Task: estimate the HSE06 result for a neutral hydrogen interstitial in orthorhombic ordered Ga$_{0.5}$Al$_{0.5}$Sb (space group C222) (calculated in a cell of 24 atoms).
Answer: calculated maximum bandgap in the neighbourhood of the Fermi energy 0.737 eV and calculated gap between the highest occupied and lowest unoccupied levels 0.000 eV

Q: What does HSE06 give for a neutral copper interstitial in tetragonal titanium vanadium molybdenum oxide (TiV$_{2}$MoO$_{10}$) (space group P4) (calculated in a cell of 28 atoms) (remark: doubtful)?
A: The calculated maximum bandgap in the neighbourhood of the Fermi energy is 1.058 eV.